formula & symmetry & theory & remark & result \\
\hline
film of aluminum(100) on indium oxide (110) & - & r²SCAN+rVV10 & - & minimum distance across the interface d$_{min}$ 1.77 Å; interfacial dipole shift 0.398 eV \\
P-3m1 CaMg2Sb2(0001) on Fd-3m Si(110), fit 3 & - & r²SCAN+rVV10 & - & W$_{sep}$ 1.08 J m⁻²; minimum distance across the interface d$_{min}$ 2.55 Å; interfacial dipole shift -1.78 eV \\
film of aluminum arsenide (110) on hexaindium heptasulfide (100) & - & r²SCAN+rVV10 & - & W$_{sep}$ 1.01 J m⁻²; minimum distance across the interface d$_{min}$ 2.23 Å; interfacial dipole shift -0.345 eV \\
aluminum arsenide (110) covered by palladium silicide & - & r²SCAN with HSE06 band edges & this method failed a lab check: a barrier's change between two contacts on one III–V crystal; this method failed a lab check: a barrier's change between two nitrides or other such compounds on Si or Ge & electron injection barrier 1.03 eV; hole injection barrier 0.967 eV \\
Mo0.25W0.75Se2 on PtTeSe & - & HSE06 with r²SCAN's spin-orbit shift & - & calculated band gap E$_{g}$ of PtTeSe 1.13 eV; calculated band gap E$_{g}$ of Mo$_{0.25}$W$_{0.75}$Se$_{2}$ 1.74 eV \\
film of gallium arsenide (110) on cadmium silicon arsenide (110) & - & r²SCAN+rVV10 & - & W$_{sep}$ 1.55 J m⁻²; minimum distance across the interface d$_{min}$ 2.40 Å; interfacial dipole shift 0.0839 eV \\
Cu$_{3}$SnTe$_{4}$(213) surface & I$\bar{4}$2m & r²SCAN+rVV10 & - & surface formation energy 0.58 J m⁻² \\
Ba2InNbO6 & Fm-3m & HSE06 & - & calculated direct band gap 5.17 eV \\